DFT results

artroeite (PbAl(OH)₂F₃) by r²SCAN+rVV10 => calculated band gap 5.0 eV